DFT results

[DFT (PBE)] beta-Ga2O3: calculated minimum vertical band gap = 2.264 eV [lab value: smallest direct gap 4.9 eV (β, ARPES)]